First-principles data

HSE06 on r2SCAN geometries run on InGaZnO4 with an amorphous structure, O atom (bonded to 1 Ga and 3 Zn; 3.55 Å from the defect) at an O vacancy holding two H (charge +2; as one H on metal and a hydroxyl; the missing O was bonded to 3 In and 1 Ga; nearest metals In at 2.1 Å, In at 2.2 Å, Ga at 2.3 Å, In at 2.4 Å and Ga at 3.4 Å) (remark: such values missed their lab check; a learned potential made the glass) finished: NQCC C_Q for ¹⁷O = 4.15 MHz